Simulation summary

compound  symmetry  system  method  result  lab value
AgInTe2  I-42d  temperature: 300  HSE  lattice thermal conductivity along c at 300 K by the Boltzmann equation in HSE06 2.40 W/(m K)  thermal conductivity = 0.015 W/(cm K) (chalcopyrite)
Na$_{3}$Be$_{3}$GeAs$_{2}$  P-62m  -  r²SCAN  formation energy -0.29 eV per atom  -
Ca$_{2}$SnC$_{6}$O$_{6}$N$_{6}$  R-3  -  r²SCANh  calculated least direct gap 4.02 eV; calculated band gap with spin-orbit coupling 3.99 eV; density 3.11 g/cm³; energy above competing phases 120 meV/atom  -
LiAlGeSi$_{6}$As$_{2}$  P3m1  -  HSE  lattice thermal conductivity in its best direction at 300 K by the Boltzmann equation in HSE06 36.49 W/(m K)  -
Ge$_{3}$Ir$_{2}$Te$_{3}$  R-3  -  r²SCAN+rVV10  shear modulus 72 GPa; Young's modulus 177 GPa  -
La$_{4}$Os$_{6}$O$_{19}$  I23  -  r²SCAN  bulk modulus 144 GPa  -
ThPtSb$_{3}$  Pbcm  -  r²SCAN  formation energy -0.72 eV per atom  -
(102) BaLaPd$_{2}$O$_{4}$ surface  P4/mmm  -  r²SCAN  surface energy 0.87 J/m²  -